RPBE//r²SCAN+rVV10 gives the reaction SiHCl3(g) → SiHCl2* + Cl* (dissociative adsorption; the two halves go to the two atoms of one dimer) at whichever two nearby dimer atoms give the lowest path (bare Si and bare Si) on clean Si(001)-2×1, strained by −3.0% in its plane (2.22 nm² cell) (remark: not checked against measurements) a precursor-state adsorption energy before reaction (negative = bound) of 0.17 eV and a reaction energy with the separated reactants as the zero of energy, to the product of -1.41 eV.

RPBE//rev-vdW-DF2 gives adsorbed IrHF5 on Ir(111) (remark: the same calculation in rev-vdW-DF2 missed its lab check; some starts fell apart, so it may be short-lived) a formation energy E_f with respect to solid iridium and gaseous HF and H2 of 3.88 eV.

transition-state theory on r²SCAN+rVV10 gives the reaction [C2H3O2]* + HfCl4 → Cl* + [C2H3O2]HfCl3* at a full inhibitor layer of acetic acid (bound by AcOH + OH* → C2H3O2* + H2O; 5.4 per nm²) on a-Al2O3 (7.2 OH/nm²) (10 Pa gas pressure, 1.11 nm² cell) (remark: not checked against measurements; one patch of a glass that a learned potential made; the reference layer relaxed to a lower form; the slab has a lower form; with estimated vibrations) an Arrhenius activation energy at 250 °C, relative to the adsorbed state of 2.12 eV, a log10(ν / s⁻¹) of the reaction out of the adsorbed state at 250 °C of 13.1, a log10 of the rate constant from the adsorbed state in s⁻¹ at 250 °C of -7.3, a log10 of the backward rate constant (s⁻¹) at 250 °C of 12.6 and a lg(r_f / s⁻¹) per site, reverse reaction excluded, T = 250 °C of -7.3.

r²SCAN gives H(i) diffusion in Ti2CN [No. 141] (at the highest saddle for diffusion in three dimensions, H next to 2 C and 4 Ti and 2 N) (remark: rough, from a coarse k-mesh) a relaxation volume of 2.1 Å³.

r²SCAN predicts that Sc(Si) in alpha-quartz SiO2 (M_tot = 1 μ_B at q = 0, M_tot = 0 μ_B at q = -1) has a ΔQ (0/-1) of 1.36 amu^½ Å and a largest atom displacement on changing charge state, 0/-1 of 0.09 Å.

HSE06 gives Mn(B) in BN [No. 216] (global-minimum configuration found for each charge state) (remark: the spin is unsure; not checked against measurements) a Fermi level above E_V at which the stable charge state changes between +1 and 0, for a hydrostatic volume change of -1.5% of 1.857 eV, a Fermi level above E_V at which the stable charge state changes between +1 and 0, for a hydrostatic volume change of +1.5% of 1.711 eV, a defect level (+1/0) above E_v with -2% biaxial strain in the (001) plane, in the energetically preferred orientation of 1.798 eV, a defect level (+1/0) above E_v with +2% biaxial strain in the (001) plane, in the energetically preferred orientation of 1.300 eV, an ε(+1/0) − E_VBM for the lowest-energy orientation under [110] uniaxial stress at -1% strain of 1.747 eV and an ε(+1/0) − E_VBM for the lowest-energy orientation under [110] uniaxial stress at +1% strain of 1.652 eV.

r²SCAN-D4//PBE0-D3(BJ) gives the gas-phase reaction LiEt → LiH + C2H4 (remark: not checked against measurements) a ΔH_298K for the reaction of 86.4 kJ/mol.

HISS gives O-site F in amorphous In-Ga mixed oxide ([In]:[Ga] = 3:1) (site: O, original coordination: 2 Ga (1.81, 1.99 Å) + 1 In (2.10 Å), Fermi level: CBM, reference states: ½F2 and ½O2) (remark: a learned potential made the glass; not checked against measurements; one site in one model) an energy of formation for charge state +1 of -0.66 eV.